Compound  Space group  Case  Functional  Remark  Result
CaNbO₃(001) surface  Pnma, no. 62  film 10.9 angstroms in thickness  r2SCAN+D3(BJ)  doubtful: it includes the strain energy of another functional's geometry  surface energy 1.6 J/m2
BaZrN2  -  (100) film, about 10 Å thick, with Sr for the outermost Ba  r2SCAN meta-GGA  -  theoretical lowest direct bandgap 1.617 eV
Sc₄Ga₂O(100) surface  I4/mmm, no. 139  film 6.3 angstroms in thickness  DFT (PBEsol)  -  surface energy 1.4 J/m2
Mg₃MoN₄(110) surface  C2/m, no. 12  film 11.2 angstroms in thickness  TASK  -  valence band maximum below the vacuum level 4.2 eV